First-principles data

r²SCAN run on a-In–Ga–Zn–O with cation ratio In:Ga:Zn = 1:1:2, 12 O atoms (those within 4 Å of the defect) at an O vacancy holding one H (charge -1; as H on metal; the missing O was bonded to 1 In and 2 Zn; nearest metals Zn at 1.9 Å, Zn at 2.3 Å, Zn at 2.9 Å, In at 2.9 Å and Zn at 3.3 Å) (remark: not checked against measurements; a learned potential made the glass; it may ionize in a larger cell; metals trap two of the electrons, and in HSE06 such forms are almost never as stable as charge +1; includes a lasting rearrangement of the glass; without the cell's charged background, about 0.2 eV higher per unit of positive charge) finished: mean initial-state O 1s binding-energy shift (relative to the same atoms without the defect) = 0.12 eV
r²SCAN run on indium zinc oxide (amorphous, 1 In per 5 Zn), 11 O atoms (those within 4 Å of the defect) at an O vacancy (charge 0; the missing O was bonded to 1 In and 4 Zn; nearest metals Zn at 1.7 Å, Zn at 1.7 Å, In at 2.3 Å, Zn at 2.3 Å and Zn at 2.4 Å) (remark: not checked against measurements; a learned potential made the glass; it may ionize in a larger cell) finished: mean initial-state O 1s binding-energy shift (relative to the same atoms without the defect) = -0.02 eV
r²SCAN run on gallium zinc oxide (amorphous, 2 Ga per 1 Zn), 10 O atoms (those within 4 Å of the defect) at an O vacancy holding one H (charge -1; as H on metal; the missing O was bonded to 3 Ga; nearest metals Ga at 1.8 Å, Ga at 2.4 Å, Ga at 2.5 Å, Ga at 2.6 Å and Zn at 3.0 Å) (remark: not checked against measurements; a learned potential made the glass; metals trap two of the electrons, and in HSE06 such forms are almost never as stable as charge +1; without the cell's charged background, about 0.2 eV higher per unit of positive charge) finished: mean initial-state O 1s binding-energy shift (relative to the same atoms without the defect) = -0.13 eV
PBEsol on HSE06 geometries run on a-Al₂O₃/a-Si₃N₄ stack, model's 7 O atoms bonded to two Al and one Si in the amorphous Al2O3 in a stack (remark: atoms' shifts narrowly missed their lab check; one small model of the interface) finished: mean initial-state O 1s binding-energy shift (relative to the mean line inside the amorphous Al2O3) = 0.12 eV, lowest initial-state O 1s binding-energy shift (relative to the mean line inside the amorphous Al2O3) = -0.47 eV, highest initial-state O 1s binding-energy shift (relative to the mean line inside the amorphous Al2O3) = 1.38 eV
r²SCAN run on amorphous In-Zn oxide (In:Zn = 5:1), 12 O atoms (those within 4 Å of the defect) at an O vacancy (charge +2; the missing O was bonded to 4 In; nearest metals In at 2.1 Å, In at 2.2 Å, In at 2.3 Å, In at 2.3 Å and In at 3.4 Å) (remark: not checked against measurements; a learned potential made the glass; includes a lasting rearrangement of the glass; without the cell's charged background, about 0.2 eV higher per unit of positive charge) finished: mean initial-state O 1s binding-energy shift (relative to the same atoms without the defect) = 0.11 eV
r²SCAN run on a-In–Ga–Zn–O with cation ratio In:Ga:Zn = 1:3:2, 11 O atoms (those within 4 Å of the defect) at interstitial H (charge -1; as H on metal; nearest metals Ga at 1.6 Å, Zn at 1.8 Å, Ga at 3.0 Å, Ga at 3.3 Å and Zn at 3.4 Å) (remark: not checked against measurements; a learned potential made the glass; usually not the lowest form at this charge; without the cell's charged background, about 0.2 eV higher per unit of positive charge) finished: mean initial-state O 1s binding-energy shift (relative to the same atoms without the defect) = -0.18 eV
r²SCAN run on low-density a-InGaZnO₄ (ρ = 5.53 g/cm³), 10 non-hydroxyl O atoms (those within 4 Å of the defect) at interstitial H (charge -1; as a hydroxyl; nearest metals Ga at 2.4 Å, In at 2.8 Å, In at 2.8 Å, Ga at 2.9 Å and Zn at 2.9 Å) (remark: not checked against measurements; a learned potential made the glass; it may ionize in a larger cell; metals trap two of the electrons, and in HSE06 such forms are almost never as stable as charge +1; includes a lasting rearrangement of the glass; without the cell's charged background, about 0.2 eV higher per unit of positive charge) finished: mean initial-state O 1s binding-energy shift (relative to the same atoms without the defect) = -0.07 eV
r²SCAN run on amorphous Ga₂O₃, 13 O atoms (those within 4 Å of the defect) at an O vacancy holding one H (charge +1; as H on metal; the missing O was bonded to 3 Ga; nearest metals Ga at 1.7 Å, Ga at 1.8 Å, Ga at 2.4 Å, Ga at 3.0 Å and Ga at 3.1 Å) (remark: not checked against measurements; a learned potential made the glass; includes a lasting rearrangement of the glass; without the cell's charged background, about 0.2 eV higher per unit of positive charge) finished: mean initial-state O 1s binding-energy shift (relative to the same atoms without the defect) = 0.12 eV
PBEsol on HSE06 geometries run on HfO2/SiO2 on Si0.75Ge0.25(001) strained to Si, model's 2 O atoms bonded to two Si and one Hf in the amorphous SiO2 on the channel's lower face in a stack (remark: atoms' shifts narrowly missed their lab check; one small model of the interface; the alloy is an ordered stand-in; includes this model's interface dipole) finished: mean initial-state O 1s binding-energy shift (relative to the mean line inside the amorphous SiO2 on the channel's upper face) = 0.84 eV, lowest initial-state O 1s binding-energy shift (relative to the mean line inside the amorphous SiO2 on the channel's upper face) = 0.73 eV, highest initial-state O 1s binding-energy shift (relative to the mean line inside the amorphous SiO2 on the channel's upper face) = 0.94 eV
r²SCAN run on a-In–Ga–Zn–O with cation ratio In:Ga:Zn = 2:1:3, 12 O atoms (those within 4 Å of the defect) at an O vacancy holding one H (charge +1; as H on metal; the missing O was bonded to 2 In and 1 Zn; nearest metals Zn at 1.8 Å, In at 2.0 Å, In at 2.3 Å, In at 3.3 Å and Zn at 3.5 Å) (remark: not checked against measurements; a learned potential made the glass; without the cell's charged background, about 0.2 eV higher per unit of positive charge) finished: mean initial-state O 1s binding-energy shift (relative to the same atoms without the defect) = 0.11 eV
r²SCAN run on indium gallium oxide (amorphous, 1 In per 2 Ga), 13 non-hydroxyl O atoms (those within 4 Å of the defect) at interstitial H (charge -1; as a hydroxyl; nearest metals In at 2.6 Å, In at 2.8 Å, Ga at 2.9 Å, Ga at 3.0 Å and Ga at 3.4 Å) (remark: not checked against measurements; a learned potential made the glass; metals trap two of the electrons, and in HSE06 such forms are almost never as stable as charge +1; without the cell's charged background, about 0.2 eV higher per unit of positive charge) finished: mean initial-state O 1s binding-energy shift (relative to the same atoms without the defect) = -0.18 eV
r²SCAN run on amorphous In-Ga-Zn oxide (In:Ga:Zn = 1:1:4), 10 non-hydroxyl O atoms (those within 4 Å of the defect) at interstitial H (charge -1; as a hydroxyl; nearest metals Zn at 2.2 Å, Zn at 2.3 Å, In at 2.5 Å, Zn at 2.7 Å and Zn at 2.9 Å) (remark: not checked against measurements; a learned potential made the glass; metals trap two of the electrons, and in HSE06 such forms are almost never as stable as charge +1; includes a lasting rearrangement of the glass; without the cell's charged background, about 0.2 eV higher per unit of positive charge) finished: mean initial-state O 1s binding-energy shift (relative to the same atoms without the defect) = -0.03 eV
r²SCAN run on gallium zinc oxide (amorphous, 1 Ga per 1 Zn), 10 O atoms (those within 4 Å of the defect) at an O vacancy (charge +2; the missing O was bonded to 2 Ga and 2 Zn; nearest metals Ga at 1.8 Å, Ga at 2.4 Å, Zn at 2.5 Å, Zn at 2.8 Å and Zn at 2.8 Å) (remark: not checked against measurements; a learned potential made the glass; includes a lasting rearrangement of the glass; without the cell's charged background, about 0.2 eV higher per unit of positive charge) finished: mean initial-state O 1s binding-energy shift (relative to the same atoms without the defect) = 0.22 eV
r²SCAN run on amorphous In-Ga-Zn oxide (In:Ga:Zn = 1:2:1), 11 non-hydroxyl O atoms (those within 4 Å of the defect) at interstitial H (charge -1; as a hydroxyl; nearest metals Ga at 2.5 Å, Ga at 2.6 Å, Ga at 2.6 Å, Ga at 2.6 Å and In at 2.6 Å) (remark: not checked against measurements; a learned potential made the glass; metals trap two of the electrons, and in HSE06 such forms are almost never as stable as charge +1; without the cell's charged background, about 0.2 eV higher per unit of positive charge) finished: mean initial-state O 1s binding-energy shift (relative to the same atoms without the defect) = -0.08 eV
PBEsol on r²SCAN geometries run on a-HfO₂ with Pt(111) top and bottom electrodes, model's 49 O atoms bonded to three Hf in the amorphous HfO2 in a stack (remark: atoms' shifts narrowly missed their lab check; one small model of the interface; the stack has a lower, rebuilt form; the shift's zero is unsure by a few tenths of an eV) finished: mean initial-state O 1s binding-energy shift (relative to the mean line 3 to 5.5 Å from the metal in the amorphous HfO2) = -0.11 eV, lowest initial-state O 1s binding-energy shift (relative to the mean line 3 to 5.5 Å from the metal in the amorphous HfO2) = -0.56 eV, highest initial-state O 1s binding-energy shift (relative to the mean line 3 to 5.5 Å from the metal in the amorphous HfO2) = 0.42 eV
r²SCAN run on amorphous In2O3, 11 O atoms (those within 4 Å of the defect) at an O vacancy (charge 0; the missing O was bonded to 3 In; nearest metals In at 1.7 Å, In at 2.0 Å, In at 2.6 Å, In at 3.8 Å and In at 3.8 Å) (remark: not checked against measurements; a learned potential made the glass; it may ionize in a larger cell) finished: mean initial-state O 1s binding-energy shift (relative to the same atoms without the defect) = 0.06 eV
r²SCAN run on a-In–Ga–Zn–O with cation ratio In:Ga:Zn = 4:1:1, 13 O atoms (those within 4 Å of the defect) at an O vacancy (charge +2; the missing O was bonded to 3 In and 1 Zn; nearest metals In at 2.4 Å, In at 2.4 Å, In at 2.5 Å, Zn at 2.5 Å and Zn at 3.2 Å) (remark: not checked against measurements; a learned potential made the glass; without the cell's charged background, about 0.2 eV higher per unit of positive charge) finished: mean initial-state O 1s binding-energy shift (relative to the same atoms without the defect) = 0.23 eV
r²SCAN run on a-In–Ga–Zn–O with cation ratio In:Ga:Zn = 2:1:1, 12 O atoms (those within 4 Å of the defect) at an O vacancy (charge 0; the missing O was bonded to 2 In, 1 Ga and 1 Zn; nearest metals Zn at 1.4 Å, In at 2.3 Å, In at 2.4 Å, Ga at 2.4 Å and Zn at 3.5 Å) (remark: not checked against measurements; a learned potential made the glass; it may ionize in a larger cell) finished: mean initial-state O 1s binding-energy shift (relative to the same atoms without the defect) = 0.12 eV
r²SCAN run on a-In–Ga–Zn–O with cation ratio In:Ga:Zn = 4:2:3, 13 O atoms (those within 4 Å of the defect) at an O vacancy holding one H (charge +1; as H on metal; the missing O was bonded to 3 In and 1 Zn; nearest metals In at 2.1 Å, In at 2.3 Å, Zn at 2.4 Å, In at 2.7 Å and Zn at 3.1 Å) (remark: not checked against measurements; a learned potential made the glass; without the cell's charged background, about 0.2 eV higher per unit of positive charge) finished: mean initial-state O 1s binding-energy shift (relative to the same atoms without the defect) = 0.15 eV
r²SCAN run on a-In–Ga–Zn–O with cation ratio In:Ga:Zn = 3:2:1, 11 non-hydroxyl O atoms (those within 4 Å of the defect) at interstitial H (charge -1; as a hydroxyl; nearest metals Zn at 2.3 Å, Ga at 2.5 Å, In at 2.7 Å, In at 2.7 Å and In at 2.7 Å) (remark: not checked against measurements; a learned potential made the glass; it may ionize in a larger cell; metals trap two of the electrons, and in HSE06 such forms are almost never as stable as charge +1; includes a lasting rearrangement of the glass; without the cell's charged background, about 0.2 eV higher per unit of positive charge) finished: mean initial-state O 1s binding-energy shift (relative to the same atoms without the defect) = -0.15 eV
r²SCAN run on indium gallium oxide (amorphous, 3 In per 1 Ga), 11 O atoms (those within 4 Å of the defect) at interstitial H (charge -1; as H on metal; nearest metals In at 1.8 Å, In at 2.2 Å, In at 2.5 Å, In at 3.0 Å and In at 3.1 Å) (remark: not checked against measurements; a learned potential made the glass; usually not the lowest form at this charge; without the cell's charged background, about 0.2 eV higher per unit of positive charge) finished: mean initial-state O 1s binding-energy shift (relative to the same atoms without the defect) = -0.10 eV
r²SCAN run on a-In–Ga–Zn–O with cation ratio In:Ga:Zn = 2:2:1, 10 non-hydroxyl O atoms (those within 4 Å of the defect) at interstitial H (charge +1; as a hydroxyl; nearest metals Zn at 2.4 Å, In at 2.6 Å, In at 2.7 Å, Zn at 2.8 Å and Ga at 2.9 Å) (remark: not checked against measurements; a learned potential made the glass; without the cell's charged background, about 0.2 eV higher per unit of positive charge) finished: mean initial-state O 1s binding-energy shift (relative to the same atoms without the defect) = 0.02 eV
PBEsol on r²SCAN geometries run on amorphous HfO₂ layer between (001)-oriented Ti₃AlC electrodes, model's 6 O atoms bonded to three Hf and one Ti in the amorphous HfO2 in a stack (remark: atoms' shifts narrowly missed their lab check; one small model of the interface; the stack's own moments are left out; the shift's zero is unsure by a few tenths of an eV) finished: mean initial-state O 1s binding-energy shift (relative to the mean line 3 to 5.5 Å from the metal in the amorphous HfO2) = 0.38 eV, lowest initial-state O 1s binding-energy shift (relative to the mean line 3 to 5.5 Å from the metal in the amorphous HfO2) = 0.18 eV, highest initial-state O 1s binding-energy shift (relative to the mean line 3 to 5.5 Å from the metal in the amorphous HfO2) = 0.64 eV
r²SCAN run on indium gallium oxide (amorphous, 1 In per 1 Ga), 11 O atoms (those within 4 Å of the defect) at an O vacancy (charge 0; the missing O was bonded to 3 Ga; nearest metals Ga at 1.5 Å, Ga at 1.7 Å, Ga at 2.5 Å, In at 3.0 Å and Ga at 3.3 Å) (remark: not checked against measurements; a learned potential made the glass) finished: mean initial-state O 1s binding-energy shift (relative to the same atoms without the defect) = 0.05 eV
r²SCAN run on a-In–Ga–Zn–O with cation ratio In:Ga:Zn = 5:1:6, 11 O atoms (those within 4 Å of the defect) at an O vacancy (charge +2; the missing O was bonded to 3 In; nearest metals In at 2.3 Å, In at 2.5 Å, In at 3.0 Å, In at 3.2 Å and In at 3.3 Å) (remark: not checked against measurements; a learned potential made the glass; includes a lasting rearrangement of the glass; without the cell's charged background, about 0.2 eV higher per unit of positive charge) finished: mean initial-state O 1s binding-energy shift (relative to the same atoms without the defect) = 0.17 eV
r²SCAN run on amorphous In-Zn oxide (In:Zn = 1:1), 15 O atoms (those within 4 Å of the defect) at an O vacancy holding one H (charge -1; as H on metal; the missing O was bonded to 2 In and 1 Zn; nearest metals In at 1.6 Å, In at 1.8 Å, Zn at 2.3 Å, In at 3.2 Å and In at 3.3 Å) (remark: not checked against measurements; a learned potential made the glass; the structure isn't a minimum in HSE06; it may ionize in a larger cell; metals trap two of the electrons, and in HSE06 such forms are almost never as stable as charge +1; without the cell's charged background, about 0.2 eV higher per unit of positive charge) finished: mean initial-state O 1s binding-energy shift (relative to the same atoms without the defect) = -0.04 eV
PBEsol on HSE06 geometries run on o-phase Hf₀.₅Zr₀.₅O₂(100) on an amorphous Al₂O₃ layer, model's 19 O atoms bonded to two Hf and one Zr in the orthorhombic Hf0.5Zr0.5O2 in a stack (remark: atoms' shifts narrowly missed their lab check; one small model of the interface; the alloy is an ordered stand-in) finished: mean initial-state O 1s binding-energy shift (relative to the mean line inside the orthorhombic Hf0.5Zr0.5O2) = -0.13 eV, lowest initial-state O 1s binding-energy shift (relative to the mean line inside the orthorhombic Hf0.5Zr0.5O2) = -0.31 eV, highest initial-state O 1s binding-energy shift (relative to the mean line inside the orthorhombic Hf0.5Zr0.5O2) = 0.15 eV
PBEsol on HSE06 geometries run on amorphous HfO2 on amorphous InGa3Zn2O8, model's 2 O atoms bonded to two Ga, one Hf and one In in the amorphous InGa3Zn2O8 in a stack (remark: atoms' shifts narrowly missed their lab check; one small model of the interface) finished: mean initial-state O 1s binding-energy shift (relative to the mean line inside the amorphous InGa3Zn2O8) = 0.15 eV, lowest initial-state O 1s binding-energy shift (relative to the mean line inside the amorphous InGa3Zn2O8) = -0.07 eV, highest initial-state O 1s binding-energy shift (relative to the mean line inside the amorphous InGa3Zn2O8) = 0.37 eV
PBEsol on HSE06 geometries run on Si(110) with an overlayer of SiO₂ (model 2), model's 72 O atoms bonded to two Si in the amorphous SiO2 in a stack (remark: atoms' shifts narrowly missed their lab check; one small model of the interface) finished: mean initial-state O 1s binding-energy shift (relative to the mean line inside the amorphous SiO2) = 0.00 eV, lowest initial-state O 1s binding-energy shift (relative to the mean line inside the amorphous SiO2) = -0.39 eV, highest initial-state O 1s binding-energy shift (relative to the mean line inside the amorphous SiO2) = 0.33 eV
PBEsol on HSE06 geometries run on a-HfO₂/a-InGaZnO₄ stack, model's 2 O atoms bonded to two Hf and one In in the amorphous HfO2 in a stack (remark: atoms' shifts narrowly missed their lab check; one small model of the interface; the band offset between the layers probably has the wrong sign) finished: mean initial-state O 1s binding-energy shift (relative to the mean line inside the amorphous InGaZnO4) = -1.05 eV, lowest initial-state O 1s binding-energy shift (relative to the mean line inside the amorphous InGaZnO4) = -1.25 eV, highest initial-state O 1s binding-energy shift (relative to the mean line inside the amorphous InGaZnO4) = -0.86 eV
PBEsol on HSE06 geometries run on SiO₂ on InGaZnO₄ (both amorphous, model 2), model's 2 O atoms bonded to three In and one Zn in the amorphous InGaZnO4 in a stack (remark: atoms' shifts narrowly missed their lab check; one small model of the interface) finished: mean initial-state O 1s binding-energy shift (relative to the mean line inside the amorphous InGaZnO4) = -0.13 eV, lowest initial-state O 1s binding-energy shift (relative to the mean line inside the amorphous InGaZnO4) = -0.35 eV, highest initial-state O 1s binding-energy shift (relative to the mean line inside the amorphous InGaZnO4) = 0.08 eV
PBEsol on HSE06 geometries run on SiO₂ on strain-relaxed Si₀.₅Ge₀.₅(001), model's 72 O atoms bonded to two Si in the amorphous SiO2 in a stack (remark: atoms' shifts narrowly missed their lab check; one small model of the interface; the alloy is an ordered stand-in) finished: mean initial-state O 1s binding-energy shift (relative to the mean line inside the amorphous SiO2) = -0.02 eV, lowest initial-state O 1s binding-energy shift (relative to the mean line inside the amorphous SiO2) = -0.28 eV, highest initial-state O 1s binding-energy shift (relative to the mean line inside the amorphous SiO2) = 0.23 eV